Simulation summary

OH-terminated amorphous HfO2 (6.7 OH nm⁻²), reaction HfCl4 → HfCl3* + Cl* at a full inhibitor layer of octylphosphonic acid (bound by OctPO3H2 + OH* → PC8H17O3* + H* + H2O; 5.0 per nm²), 1.19 nm² cell by r2SCAN+rVV10 (remark: not checked against measurements; from a constrained structure, not a true saddle; one patch of a glass that a learned potential made; the reference layer relaxed to a lower form) → TS energy relative to separated reactants 2.80 eV, barrier height measured from the adsorbed state 3.16 eV, ETS(inhibited) − ETS(uninhibited), each at its best site 5.07 eV
clean W(110), MoOCl4 adsorbed on a full inhibitor layer of aniline (bound by aniline → C6H6N* + ½ H2; 2.7 per nm²), less one molecule per cell,, 1.48 nm² cell, gas at 10 Pa by transition-state theory on r2SCAN+rVV10 (remark: not checked against measurements; with estimated vibrations) → log10(equilibrium coverage) of the molecularly adsorbed species at 400 °C, as a fraction of sites and with reactions neglected 0.0
clean Ru(10-10), HfCl4 adsorbed on a full inhibitor layer of aniline (bound by aniline → C6H6N* + ½ H2; 3.3 per nm²), 0.92 nm² cell by transition-state theory on r2SCAN+rVV10 (remark: not checked against measurements; r2SCAN+rVV10's magnetism here may be an artefact; with estimated vibrations) → log10 of the prefactor of molecular desorption in s⁻¹ at 250 °C 17.9
methylated amorphous SiO2 (a model of SiOCH), with 2.8 Si-CH3 and 1.4 OH per nm², carrying the product of O-H* + CoCp2 → O-Co(C5H5)* + CpH, reaction Co(C5H5)* + H2 → CoH(C5H5)* + H* (with that H on an atom that held the fragment), 1.45 nm² cell by r2SCAN+rVV10 (remark: not checked against measurements; one patch of a glass that a learned potential made; the precursor's own reaction is doubtful; the slab may have a lower form) → E(adsorbed products) − E(separated reactants), with the surface annealed 0.25 eV
TiN(111) covered by a complete O layer continuing the N sublattice, with H on one third of the O atoms, tricarbonyl(trimethylenemethane)ruthenium adsorbed on a full inhibitor layer of 3-hexyne (bound by hexyne + H* → C6H11*; 3.1 per nm²), 1.62 nm² cell, gas at 10 Pa by transition-state theory on optB88-vdW//r2SCAN+rVV10 (remark: not checked against measurements; with estimated vibrations) → log10(equilibrium coverage) of the molecularly adsorbed species at 250 °C, as a fraction of sites and with reactions neglected -9.2
clean Cu(111), reaction Si2Cl6 → Si(SiCl3)Cl2* + Cl* at a full inhibitor layer of aniline (bound by aniline → C6H6N* + ½ H2; 5.4 per nm²), 1.48 nm² cell, gas at 10 Pa by transition-state theory on optB88-vdW//r2SCAN+rVV10 (remark: not checked against measurements; a surface atom is drawn up, over an unknown barrier; from a constrained structure, not a true saddle; its electronic state is in doubt; with estimated vibrations) → log10(k/s⁻¹) from the adsorbed state at 400 °C -8.1